Simulation summary

According to HSE06, the rhombohedral YFeGe2(11-20) surface in R-3m (8.0 Å film) (remark: not the ground state) has a density of states N(E) averaged over approximately E_F ± 0.2 eV of 0.237 states/eV per atom, a spin polarisation near the Fermi level of -20.02 % and a largest atomic spin magnetic moment of 2.917 μB.